First-principles data

formula	symmetry	case	method	result
Cs4AgI3	Cmmm	at 2 GPa	rSCAN	computed minimum direct energy gap 2.485 eV
orthorhombic ordered Hf₀.₇₅Zr₀.₂₅N	Cmmm	-	vdW-DF3-opt1	density of electronic states g(E) within roughly 0.2 eV on either side of the Fermi level 0.317 states/eV per atom